DFT results

Q: What does hybrid DFT (HSE06) give for Lu2IrNi3 [R-3m] (remark: without LO-TO splitting)?
A: The highest phonon wavenumber at q = 0 (without LO–TO splitting) is 283 cm⁻¹.

Q: What does DFT (PBEsol) give for Y6AsPS4 [C2/m]?
A: The electronic density of states near the Fermi level (within about 0.4 eV) is 0.364 states/eV per atom, the G_H is 57.32 GPa, the VRH Young's modulus is 143.5 GPa, the highest phonon frequency at q = 0 for the cell used in the calculation is 309.9 cm⁻¹, the enthalpy of mixing ΔH_mix from the P3̄m1 end members Y₃AsS₂ and Y₃PS₂ is 1.041 meV per atom and the ν (Hill average) is 0.252.

Task: estimate the DFT (PBEsol) result for cadmium tin arsenide (CdSnAs₂) [#115] (-1.2% biaxial strain in the (001) plane) (remark: without LO-TO splitting).
Answer: highest phonon wavenumber at q = 0 (without LO–TO splitting) 225 cm⁻¹

Q: What does hybrid DFT (HSE06) give for copper nickel gold nitride (CuNi₂AuN) [#123]?
A: The electronic density of states near the Fermi level (within about 0.2 eV) is 0.270 states/eV per atom.

Task: estimate the DFT (PBEsol) result for Fe₆Co₂NiPd₃ intermetallic [#12].
Answer: mean atomic volume 12.1 A^3/atom

Task: estimate the TASK result for europium palladium platinum germanide (Eu₂PdPtGe₆) [#38].
Answer: electronic density of states near the Fermi level (within about 0.2 eV) 0.516 states/eV per atom, spin polarisation in the vicinity of the Fermi level 39.01 % and largest atomic spin magnetic moment 6.493 μB

Q: What does hybrid DFT (HSE06) give for BaAl intermetallic [#139]?
A: The calculated band-gap energy is 0.00 eV.

Q: What does BLYP give for Mn7S3Te4 [Imm2] (remark: not the ground state; doubtful: it includes the strain energy of another functional's geometry)?
A: The enthalpy of formation is -0.36 eV atom⁻¹.